Simulation summary

r²SCAN run on amorphous In-Ga-O with In:Ga = 1:5, In atom (bonded to 6 O; 3.91 Å from the defect) at an O vacancy (charge 0; the missing O was bonded to 3 Ga; nearest metals Ga at 1.5 Å, Ga at 1.6 Å, Ga at 2.2 Å, Ga at 3.5 Å and Ga at 3.9 Å) (remark: such values missed their lab check, which had only other elements; a learned potential made the glass) finished: quadrupole coupling C_Q of ¹¹⁵In = 131 MHz, field-gradient asymmetry η = 0.36
r²SCAN run on hydrogen interstitial defect in amorphous In-Ga-Zn oxide of metal composition In:Ga:Zn = 1:1:2, OH species in charge state -1, O–Ga bond length 1.92 Å, O–Zn bond length 2.11 Å, nonbonded H···O 2.38 Å to the next O (remark: a learned potential made the glass; this method's wavenumbers just missed their lab check) finished: harmonic O-H stretch wavenumber = 3723 cm-1, O-H bond length = 0.967 Å, Bader charge of H = 0.55 e
LAK on r2SCAN geometries run on a-In–Ga–Zn–O with cation ratio In:Ga:Zn = 1:3:6, H atom (neighbours Zn at 1.69 Å (which has 3 O), Zn at 1.70 Å (3 O); nearest O at 2.54 and 2.56 Å) at interstitial H (charge -1; as H on metal; nearest metals Zn at 1.7 Å, Zn at 1.7 Å, Ga at 2.6 Å, Zn at 2.7 Å and Ga at 3.0 Å) (remark: such values missed their lab check, which had only other elements; a learned potential made the glass; usually not the lowest form at this charge) finished: quadrupole coupling C_Q of ²H = 0.053 MHz, field-gradient asymmetry η = 0.50
r2SCAN+rVV10 run on Pd_3 cluster on the bare WC(0001) surface with W as the outermost layer, lowest-energy flat-lying configuration finished: shortest Pd-Pd distance within the cluster = 2.90 Å, shortest distance to a surface W atom = 2.60 Å, net Bader charge on the cluster = -1.50 e, net Hirshfeld spin moment on the cluster = 0.0 μB, adhesion energy against the free cluster frozen in this shape (positive if bound) = 11.71 eV
r2SCAN+rVV10 run on borophosphosilicate glass with three B and two P to 14 Si (modelled as Si28B6P4O75), reaction P-O + NH3 → P-NH2 + H-O of one molecule with one P-O bond, at one 1.56 Å bond picked for a low transition state, with the attacked P bonded to 4 O, and the leaving O to 1 B and 1 P at an angle of 110° to the bond (remark: this method missed its lab check on reaction energies; the glass is a bond-switching model; other bonds change too; includes a lasting rearrangement of the glass) finished: free energy of reaction (each gas at 1 bar, 25 °C) = 0.40 eV, free energy of reaction (each gas at 1 bar, 400 °C) = 1.01 eV, free energy of reaction (each gas at 1 bar, 900 °C) = 1.76 eV
PBEsol on rescaled r2SCAN geometries run on cubic cobalt (space group Fm-3m, cubic), Mn_Co–Mn_Co defect pair, 108-site supercell, 2.60 Å apart, on lattice sites 2.48 Å apart, sharing 4 host neighbours, parallel moments (remark: the same calculation in r2SCAN missed its lab check on indium's pairs in Cu and Ag) finished: binding energy (positive if they attract) = -0.041 eV
rev-vdW-DF2 run on hydroxylated α-Al₂O₃(0001) with a bridging OH density of 15.3 nm⁻², band of the Hf-O stretch of O bonded to two Al and Hf (mixed with the skeletal bend at Al bonded to six O; Al-O stretch of O bonded to two Al and Hf; one mode per cell) at the reacting site before the step O-HfCl3* + H2O → O-HfCl2(OH)* + HCl (earlier: HfCl4 binds at O-H and loses Cl as HCl), 1.4 nm² supercell (remark: such values missed their lab check in r2SCAN+rVV10) finished: harmonic wavenumber = 736 cm-1
r2SCAN+rVV10 run on fluorinated beta-Ga₂O₃(010), 11.6 F/nm², ligand transfer F* + GaCl3 → Cl* + GaFCl2, which hands Cl to a top Ga atom (originally bonded to 3 F and 2 O), surface unit cell of 1.37 nm² (remark: not checked against measurements; the ligand ends on another atom; the surface is metastable, as it has a lower form) finished: reaction energy (from the separated reactants to the separated products) = 0.02 eV, desorption energy of the gaseous product = 1.56 eV